DFT results

We ran GGA-PBE on a (110) slab of Sr2SnBiP2 (P4mm, tetragonal) (12.6 Å thick) and found that its mean distance to the nearest neighbour is 2.703 Å, its distance between the film's outermost nuclei is 9.634 Å and its shortest distance between two atoms is 2.482 Å.